[DFT-r2SCAN] Hf₂RuAu [P4/nmm]: density ρ = 15.04 g/cm³, energy relative to competing phases = 126 meV/atom, atomisation energy per atom = 6.21 eV/atom, N(EF) = 0.44 per eV per atom
[r2SCAN+rVV10] MgCdZnTeO₆ [Pna2₁]: density ρ = 5.97 g/cm³, energy relative to competing phases = 33 meV/atom, atomisation energy per atom = 4.19 eV/atom
[r2SCANh] Cu₁₆ZnGa₁₅Se₁₆S₁₅I [P1], spin-paired calculation: density ρ = 5.08 g/cm³
[DFT-r2SCAN] Li₂As₇Te₁₂ [Cm]: density ρ = 5.78 g/cm³, energy relative to competing phases = 51 meV/atom, atomisation energy per atom = 2.52 eV/atom, N(EF) = 0.24 per eV per atom